First-principles data

compound; system; theory; remark; result
gaseous Si(OMe)3(OAc); name: (acetato)trimethoxysilane; B2GP-PLYP-D3(BJ)//ωB97X-D3(BJ); "not checked against measurements; the ion is at best metastable"; "AEA -0.54 eV; anion VDE 1.80 eV"
gaseous Mo(CF3)Cl4; name: tetrachloro(trifluoromethyl)molybdenum; ωB97M-V//ωB97X-D3(BJ); not checked against measurements; AEA 4.43 eV
gaseous NbI; name: niobium monoiodide; ωB97M-V//ωB97X-D3(BJ); "not checked against measurements; a ground state's spin is unsure"; AEA 1.26 eV
gaseous SiH2(OPh); name: dihydrido(phenoxo)silicon; ωB97M-V//ωB97X-D3(BJ); not checked against measurements; AEA 1.80 eV
gaseous HfI; name: hafnium monoiodide; B2GP-PLYP-D3(BJ)//ωB97X-D3(BJ); "not checked against measurements; spin-contaminated"; AEA 0.82 eV
gaseous WCl4(PMe3); name: tetrachloro(trimethylphosphine)tungsten; ωB97M-V//ωB97X-D3(BJ); not checked against measurements; AEA 2.17 eV
gaseous Hf(CF3)(OMe)3; name: trimethoxo(trifluoromethyl)hafnium; PBE0-D3(BJ)//ωB97X-D3(BJ); "not checked against measurements; the ion is at best metastable; a dipole-bound anion wouldn't show in this basis"; AEA -0.01 eV
gaseous SiF3(NHMe); name: trifluoro(methylamino)silane; B2GP-PLYP-D3(BJ)//ωB97X-D3(BJ); "not checked against measurements; the ion is at best metastable; a dipole-bound anion wouldn't show in this basis"; AEA -0.88 eV
gaseous IrCl; name: iridium monochloride; B2GP-PLYP-D3(BJ)//ωB97X-D3(BJ); "not checked against measurements; includes a large, rough spin-orbit shift; a ground state's spin is unsure"; "AEA 1.87 eV; anion VDE 2.09 eV"
gaseous ZrCp(NH2); name: amido(cyclopentadienyl)zirconium; ωB97M-V//ωB97X-D3(BJ); "not checked against measurements; a ground state's spin is unsure"; "AEA 0.39 eV; anion VDE 0.40 eV"
gaseous ReF4; name: rhenium tetrafluoride; r2SCAN-D4//ωB97X-D3(BJ); "not checked against measurements; a ground state's spin is unsure"; "AEA 2.85 eV; anion VDE 2.98 eV"
gaseous GaMe2(OMe2); name: (dimethyl ether)dimethylgallium; ωB97M-V//ωB97X-D3(BJ); not checked against measurements; adiabatic electron affinity (anion is a weakly bound complex of fragments) 0.77 eV
gaseous Zr(MeCp)2(OMe); name: methoxobis(methylcyclopentadienyl)zirconium; r2SCAN-D4//ωB97X-D3(BJ); "not checked against measurements; more diffuse functions might bind the anion more"; "AEA 0.12 eV; anion VDE 0.18 eV"
gaseous 1,3,5-C6H3F3; name: 1,3,5-trifluorobenzene; CCSD(T)//ωB97X-D3(BJ); the ion is at best metastable; AEA -0.56 eV
gaseous CF3CFCFO; -; ωB97M-V//ωB97X-D3(BJ); not checked against measurements; AEA 3.03 eV
gaseous CF3CICF3; -; ωB97M-V//ωB97X-D3(BJ); not checked against measurements; AEA 2.88 eV